When an F atom (bonded to Xe) of intact adsorbed XeF2 on amorphous HfO2 with 6.7 F atoms/nm² (adsorbed at a surface density of 0.84 × 10¹⁴ per cm²) is calculated with r2SCAN on r2SCAN+rVV10 geometries (remark: one small patch, and a learned potential made the glass; the surface is metastable, as it has a lower form; at best metastable, as a reacted form is lower; less sure, as electrons probably drifted into a level that the hole pulls down), the Bader charge of F (with the core hole, counting its charge) is 0.03 e and the adsorbate's gain of Bader electrons with the core hole (which overstates the charge transfer) is 0.57.